DFT results

When a Ge<sub>C</sub> center in 4H-silicon carbide (4H phase, 1×10²⁰ cm⁻³ defects on C h sites, charge state +1, 1 unpaired spin each, without free-carrier scattering, orientationally averaged) is calculated with PBEsol (partly with r2SCAN force constants) + T-matrix and Boltzmann transport (remark: the same calculation in r2SCAN missed its lab check on dopants that give free carriers; leaves out scattering by the defect's spin or reorientation; rough, as its electronic state depends on the k-points; sensitive to a small gap between the defect's levels), the lattice thermal conductivity at 300 K (with only the defect's mass change) is 192 W/(m K). We ran r2SCAN + T-matrix and Boltzmann transport on a Fe<sub>Zn</sub> center in indium gallium zinc oxide (R3m) (ordered model, q = +2, spin moment 4 μ<sub>B</sub>, without phonon-carrier scattering, n<sub>def</sub> = 1×10²⁰ cm⁻³) (remark: this method missed its lab check on dopants that give free carriers; the defect's scattering is probably a little low; leaves out scattering by the defect's spin or reorientation; the real, disordered material conducts heat much less well) and found that its lattice thermal conductivity at 300 K (perpendicular to c) is 22.6 W/(m K) and its lattice thermal conductivity at 300 K (along c) is 17.5 W/(m K). We ran PBEsol (partly with r2SCAN force constants) + T-matrix and Boltzmann transport on a Mo<sub>B</sub> center in c-boron arsenide (q = +1, 2 unpaired spins, without phonon-carrier scattering) (remark: the same calculation in r2SCAN missed its lab check on dopants that give free carriers; leaves out scattering by the defect's spin or reorientation; from a small supercell, whose images affect the defect strongly) and found that its lattice thermal conductivity at 300 K (1e17 defects/cm³) is 1230 W/(m K), its lattice thermal conductivity at 300 K (1e18 defects/cm³) is 1020 W/(m K), its lattice thermal conductivity at 300 K (1e19 defects/cm³) is 441 W/(m K) and its lattice thermal conductivity at 300 K (1e20 defects/cm³) is 112 W/(m K). When interstitial Zn in wurtzite AlN (P63mc) (neutral, 1e20 defects/cm³) is calculated with PBEsol (partly with r2SCAN force constants) + T-matrix and Boltzmann transport (remark: the same calculation in r2SCAN missed its lab check), the lattice thermal conductivity at 300 K (perpendicular to c) is 107 W/(m K) and the lattice thermal conductivity at 300 K (along c) is 95.8 W/(m K). When a B<sub>i</sub> center in diamond (carbon) (N<sub>defect</sub> = 1e20 cm^-3, charge state +1, free-carrier scattering omitted) is calculated with HSE06 (partly with r2SCAN force constants) + T-matrix and Boltzmann transport (remark: the same calculation in r2SCAN missed its lab check on dopants that give free carriers; from a small supercell, whose images affect the defect strongly), the lattice thermal conductivity at 300 K (free paths limited by boundaries to 20 nm) is 61.1 W/(m K), the lattice thermal conductivity at 300 K (free paths limited by boundaries to 100 nm) is 154 W/(m K) and the lattice thermal conductivity at 300 K (free paths limited by boundaries to 1000 nm) is 271 W/(m K). When an O<sub>i</sub> center in zincblende boron nitride (neutral, defect concentration 1 × 10²⁰ cm⁻³) is calculated with PBEsol (partly with r2SCAN force constants) + T-matrix and Boltzmann transport (remark: the same calculation in r2SCAN missed its lab check; from a small supercell, whose images affect the defect strongly), the lattice thermal conductivity at 300 K (free paths limited by boundaries to 20 nm) is 59.0 W/(m K), the lattice thermal conductivity at 300 K (free paths limited by boundaries to 100 nm) is 147 W/(m K) and the lattice thermal conductivity at 300 K (free paths limited by boundaries to 1000 nm) is 265 W/(m K). We ran r2SCAN + T-matrix and Boltzmann transport on interstitial V in diamond cubic Si (Fd-3m) (charge +2, 3 unpaired electrons, no free-carrier scattering, 1e20 defects/cm³) (remark: this method missed its lab check on dopants that give free carriers; leaves out scattering by the defect's spin or reorientation) and found that its lattice thermal conductivity at 300 K (free paths limited by boundaries to 20 nm) is 13.6 W/(m K), its lattice thermal conductivity at 300 K (free paths limited by boundaries to 100 nm) is 27.7 W/(m K) and its lattice thermal conductivity at 300 K (free paths limited by boundaries to 1000 nm) is 49.1 W/(m K). When a Ru<sub>In</sub> center in zincblende indium phosphide (N<sub>defect</sub> = 1e20 cm^-3, charge state +1, free-carrier scattering omitted) is calculated with PBEsol (partly with r2SCAN force constants) + T-matrix and Boltzmann transport (remark: the same calculation in r2SCAN missed its lab check on dopants that give free carriers; the defect's scattering is probably a little low; from a small supercell, whose images affect the defect strongly), the lattice thermal conductivity at 300 K (with only the defect's force-constant change) is 28.2 W/(m K). When an Au<sub>Si</sub> center in zincblende Ge<sub>0.5</sub>Si<sub>0.5</sub> (ordered structure, -1 charge state, electron-phonon scattering neglected) is calculated with r2SCAN + T-matrix and Boltzmann transport (remark: this method missed its lab check on dopants that give free carriers; rough, as it's largely extrapolated to long waves; rough, as its electronic state depends on the k-points; the real, disordered material conducts heat much less well; sensitive to a small gap between the defect's levels), the lattice thermal conductivity at 300 K (1e21 defects/cm³) is 7.86 W/(m K). We ran PBEsol (partly with r2SCAN force constants) + T-matrix and Boltzmann transport on a Se<sub>O</sub> center in β-gallium oxide (O site (CN = 3, two octahedral Ga neighbors), charge state 0, defect density 1e20 cm^-3, mean over crystal directions) (remark: the same calculation in r2SCAN missed its lab check) and found that its lattice thermal conductivity at 300 K (free paths limited by boundaries to 20 nm) is 5.11 W/(m K), its lattice thermal conductivity at 300 K (free paths limited by boundaries to 100 nm) is 8.09 W/(m K) and its lattice thermal conductivity at 300 K (free paths limited by boundaries to 1000 nm) is 12.2 W/(m K). We ran HSE06 (partly with r2SCAN force constants) + T-matrix and Boltzmann transport on an Ir<sub>Al</sub> center in alpha-alumina (R-3c) (defect charge q = 0, n<sub>def</sub> = 1 × 10^20 cm^-3, orientation-averaged) (remark: the same calculation in r2SCAN missed its lab check) and found that its lattice thermal conductivity at 300 K (free paths limited by boundaries to 20 nm) is 10.4 W/(m K), its lattice thermal conductivity at 300 K (free paths limited by boundaries to 100 nm) is 15.1 W/(m K) and its lattice thermal conductivity at 300 K (free paths limited by boundaries to 1000 nm) is 20.6 W/(m K). We ran HSE06 (partly with r2SCAN force constants) + T-matrix and Boltzmann transport on interstitial Cu in zinc-blende GaP (F-43m) (charge +1, no free-carrier scattering) (remark: the same calculation in r2SCAN missed its lab check on dopants that give free carriers; the defect's scattering is probably a little low; may not be converged in the phonon mesh) and found that its lattice thermal conductivity at 300 K (1e17 defects/cm³) is 112 W/(m K), its lattice thermal conductivity at 300 K (1e18 defects/cm³) is 102 W/(m K), its lattice thermal conductivity at 300 K (1e19 defects/cm³) is 72.8 W/(m K), its lattice thermal conductivity at 300 K (1e20 defects/cm³) is 38.5 W/(m K) and its lattice thermal conductivity at 300 K (1e21 defects/cm³) is 18.1 W/(m K). We ran r2SCAN + T-matrix and Boltzmann transport on a Li<sub>Hf</sub> center in baddeleyite-type hafnium oxide (defects of charge -3 at 1×10²⁰ cm⁻³, no scattering by free electrons or holes, mean over crystal directions) (remark: this method missed its lab check on dopants that give free carriers; the defect's scattering is probably a little low; the host's anharmonic force constants fit less well than usual; rough, as an atom is too loosely held to be harmonic) and found that its lattice thermal conductivity at 300 K (with only the defect's force-constant change) is 8.25 W/(m K). When an As<sub>O</sub> center in wurtzite beryllium oxide (defects of charge -1 at 1×10²⁰ cm⁻³, no scattering by free electrons or holes, mean over crystal directions) is calculated with HSE06 (partly with r2SCAN force constants) + T-matrix and Boltzmann transport (remark: the same calculation in r2SCAN missed its lab check on dopants that give free carriers; the defect's scattering is probably a little low; the change in the bonds probably reaches beyond the atoms calculated), the lattice thermal conductivity at 300 K (free paths limited by boundaries to 20 nm) is 40.2 W/(m K), the lattice thermal conductivity at 300 K (free paths limited by boundaries to 100 nm) is 77.0 W/(m K) and the lattice thermal conductivity at 300 K (free paths limited by boundaries to 1000 nm) is 111 W/(m K).